Calculated properties

| formula | symmetry | method | lowest optical-branch frequency at the BZ center (negative for an imaginary mode) [1/cm] |
|---|---|---|---|
| K2WO4 (potassium tungstate) | I-42m | DFT-HSE06 | 74.77 |